Q: What does r2SCAN+U give for Ti3V2O9 [C2/c, no. 15] (remark: without scattering by spins)?
A: The a-axis lattice thermal conductivity κ_lat at 300 K (r2SCAN+U, phonon BTE) is 6.61 W m-1 K-1, the lattice contribution to the thermal conductivity along b at 300 K (Peierls–Boltzmann equation, r2SCAN with a Hubbard U correction) is 6.58 W m-1 K-1, the κph ∥ c (300 K, BTE, r2SCAN with Hubbard U) is 6.62 W m-1 K-1, the largest principal value of the r2SCAN+U BTE lattice thermal conductivity tensor at 300 K is 6.93 W m-1 K-1 and the directionally averaged isotopically pure lattice thermal conductivity κ_lat at 300 K from the Boltzmann transport equation with r²SCAN+U is 6.66 W m-1 K-1.

Q: What does r2SCAN+U give for Mg3MnO4 [I4/mmm, no. 139] (remark: without scattering by spins)?
A: The a-axis lattice thermal conductivity κ_lat at 300 K (r2SCAN+U, phonon BTE) is 20.39 W m-1 K-1, the lattice contribution to the thermal conductivity along b at 300 K (Peierls–Boltzmann equation, r2SCAN with a Hubbard U correction) is 20.39 W m-1 K-1, the κph ∥ c (300 K, BTE, r2SCAN with Hubbard U) is 19.59 W m-1 K-1, the largest principal value of the r2SCAN+U BTE lattice thermal conductivity tensor at 300 K is 20.39 W m-1 K-1 and the directionally averaged isotopically pure lattice thermal conductivity κ_lat at 300 K from the Boltzmann transport equation with r²SCAN+U is 20.56 W m-1 K-1.

Q: What does r2SCAN+U give for FeTi2O2(PO4)2 [P2_1/c, no. 14] (remark: without scattering by spins)?
A: The a-axis lattice thermal conductivity κ_lat at 300 K (r2SCAN+U, phonon BTE) is 3.71 W m-1 K-1, the lattice contribution to the thermal conductivity along b at 300 K (Peierls–Boltzmann equation, r2SCAN with a Hubbard U correction) is 3.79 W m-1 K-1, the κph ∥ c (300 K, BTE, r2SCAN with Hubbard U) is 2.94 W m-1 K-1, the largest principal value of the r2SCAN+U BTE lattice thermal conductivity tensor at 300 K is 4.38 W m-1 K-1 and the directionally averaged isotopically pure lattice thermal conductivity κ_lat at 300 K from the Boltzmann transport equation with r²SCAN+U is 3.69 W m-1 K-1.

Q: What does r2SCAN+U give for SrCu2O3 [Cmmm] (remark: without scattering by spins)?
A: The a-axis lattice thermal conductivity κ_lat at 300 K (r2SCAN+U, phonon BTE) is 12.26 W m-1 K-1, the lattice contribution to the thermal conductivity along b at 300 K (Peierls–Boltzmann equation, r2SCAN with a Hubbard U correction) is 8.42 W m-1 K-1, the κph ∥ c (300 K, BTE, r2SCAN with Hubbard U) is 4.60 W m-1 K-1, the largest principal value of the r2SCAN+U BTE lattice thermal conductivity tensor at 300 K is 12.26 W m-1 K-1 and the directionally averaged isotopically pure lattice thermal conductivity κ_lat at 300 K from the Boltzmann transport equation with r²SCAN+U is 8.48 W m-1 K-1.